Crystal; System; Theory; Remark; Result
O vacancy with added 2 H near the interface of SiO2 on Si(001) (model 3); d_int = 5.6 Å (in a-SiO2, from interface #1); HISS; "one site in one model; one charge is only metastable; the passivant doesn't stay bonded at the defect; includes a wider rearrangement of the stack; its depth differs with its charge; the same calculation in HSE06 missed its lab check"; +2/0 trap level above the silicon valence band edge -1.40 eV
interstitial Cl near the interface of HfO2/SiO2 on Si(001) (model 2); 1.7 Å into the amorphous SiO2 from interface 4, the lower (001) face of Si against SiO2, bonded to 1 Si at charge +1, bonded to 1 Hf + 1 Si at charge -1; HSE06 hybrid DFT; "one site in one model; its rebonding leaves an atom further out short of a bond; its depth differs with its charge; this method missed its lab check"; "0/-1 trap level above the silicon valence band edge 0.80 eV; Ec − E(0/-1), Si 0.32 eV; E(0/-1) − EV, with EV of amorphous HfO2 3.55 eV; Ec − E(0/-1), amorphous HfO2 2.00 eV; E(0/-1) − EV, with EV of amorphous SiO2 4.49 eV; Ec − E(0/-1), amorphous SiO2 2.98 eV"
V_N–H complex near the Si(001)/Si3N4 interface; d_int = 2.1 Å (in a-Si3N4, from interface #1); HISS; "one site in one model; one charge is only metastable; includes a wider rearrangement of the stack; its rebonding leaves an atom further out short of a bond; the defect moves or rebonds away from this site; its depth differs with its charge; the same calculation in HSE06 missed its lab check"; "0/-2 trap level above the silicon valence band edge 2.34 eV; -1/-2 trap level above the silicon valence band edge 1.95 eV"
interstitial H near the interface of ZrO2/SiO2 on Si(001); 0.7 Å into the amorphous SiO2 from interface 1, the upper (001) face of Si against SiO2, bonded to 2 Si at charge +1, bonded to 1 Zr at charge -1; r2SCAN meta-GGA; "one site in one model; one charge is only metastable; its rebonding leaves an atom further out short of a bond; its depth differs with its charge; the same calculation in HSE06 missed its lab check"; 0/-1 trap level above the silicon valence band edge -0.73 eV
interstitial oxygen near the interface between HfO2 and Si(001); 0.9 Å into the amorphous HfO2 from interface 2, the lower (001) face of Si against HfO2, bonded to 1 Hf + 1 Si at charge 0, bonded to 1 Hf + 1 Si at charge -2; r2SCAN meta-GGA; "one site in one model; one charge is only metastable; its rebonding leaves an atom further out short of a bond; the defect moves or rebonds away from this site; the same calculation in HSE06 missed its lab check"; 0/-1 trap level above the silicon valence band edge 2.96 eV
V_N + 2H defect close to the Si2N2O/Si(001) interface; distance from interface 1 into the Si: 0.2 Å; TASK; "one site in one model; one charge is only metastable; the passivant doesn't stay bonded at the defect; the defect moves or rebonds away from this site; the same calculation in HSE06 missed its lab check"; "+3/+2 trap level above the silicon valence band edge -0.18 eV; +3/+1 trap level above the silicon valence band edge -0.89 eV; +2/+1 trap level above the silicon valence band edge -1.60 eV"
V_Si(H)_2 complex in the near-interface region of Si4O5N2 on Si(001); distance from interface 1 into the Si: 3.4 Å; TASK; "one site in one model; the same calculation in HSE06 missed its lab check"; 0/-1 trap level above the silicon valence band edge 0.80 eV
Si vacancy near the interface of Hf0.5Zr0.5O2/SiO2 on (001)-oriented Si; SiO2/Si(001) interface 1 at the upper face of the Si, 1.7 Å deep in Si, site with Si coordination number 4; HSE06 hybrid DFT; "one site in one model; one charge is only metastable; a nearby site is lower; a lower state of another sort isn't counted; includes a wider rearrangement of the stack; not converged with the cell's size; this method missed its lab check"; "0/-2 trap level above the silicon valence band edge 1.24 eV; Ec − E(0/-2), Si -0.11 eV; E(0/-2) − EV, with EV of amorphous SiO2 5.21 eV; Ec − E(0/-2), amorphous SiO2 2.26 eV; E(0/-2) − EV, with EV of amorphous Hf0.5Zr0.5O2 4.35 eV; Ec − E(0/-2), amorphous Hf0.5Zr0.5O2 0.96 eV"
a Si dangling bond (backed by three Si) with B in place of the Si near the interface of Al2O3 on Si(001); 0.9 Å into the Si from interface 1, the upper (001) face of Si against Al2O3; HISS; "one site in one model; the same calculation in HSE06 missed its lab check"; 0/-1 trap level above the silicon valence band edge 1.11 eV